Q: What does MACE-MPA-0 (machine-learned potential) give for Al4 Co8 Hf1 Nb3 in Pm-3m, No. 221?
A: The bulk modulus K is 205 GPa.